We ran r2SCAN on InTa3C in #63 and found that its reflectance (450 nm) is 46 %, its reflectance (550 nm) is 51 %, its reflectance (633 nm) is 53 % and its reflectance (650 nm) is 53 %.
When Rh2Mg5 in #72 is calculated with r2SCAN, the interband ε2 (3 eV) is 11 and the interband ε2 (5 eV) is 2.6.
When WFeCl5 in #15 is calculated with r²SCAN+U+rVV10, the hole mass (normal to the bc plane) is 1.9 m_e and the hole mass (along c) is 4.6 m_e.
When Li2RbBr3 in #71 is calculated with HSE06, the calculated least direct gap is 5.51 eV and the calculated band gap with spin-orbit coupling is 5.44 eV.
When AlMn3C2 in #194 is calculated with r2SCAN, the nearest neighbours (Mn–C) is 1.93 Å and the nearest neighbours (Mn–Al) is 2.70 Å.
When In4IrRhSr2 in #38 is calculated with r2SCAN, the width of hyperbolic range is 0.00 eV and the mean interband ε2 from 800 to 2500 nm is 28.
We ran r²SCAN+U on BaLa3Ti4O12 in P1 and found that its hole mass (at 13° from [110]) is 3.1 m_e, its hole mass (at 12° from [1−10]) is 4.0 m_e and its hole mass (at 2° from the normal to the ab plane) is 17 m_e.
When In3Zn2Ba3 in #63 is calculated with r2SCAN, the mean Bader charge (Ba) is 1.15 e, the mean Bader charge (Zn) is -0.55 e and the mean Bader charge (In) is -0.79 e.
When PaAcSr2O6 in #14 is calculated with r2SCAN, the formation energy is -3.54 eV per atom.
When ZrHf2Sb in #63 is calculated with r2SCAN, the elastic constant (C55) is 94.7 GPa and the elastic constant (C66) is 19.5 GPa.
We ran r²SCAN+rVV10 shifted to the HSE06 gap on C12H26S2 in #2 and found that its onset of direct absorption at 1 per μm is 5.88 eV, its calculated onset above band gap is 0.22 eV, its onset of direct absorption at 10 per μm is 7.07 eV, its direct absorption at 589 nm is 0.00 per μm and its efficiency of an ideal solar cell 0.5 μm thick by direct absorption is 0.0 %.
We ran r2SCAN on AlRhNiTi in #216 and found that its gap slope with pressure is 1.1 meV/GPa, its calculated gap slope with log volume is -0.22 eV, its calculated least direct gap slope with log volume is 0.35 eV, its log moment slope with log volume is 1.00 and its hydrostatic bulk modulus is 194 GPa.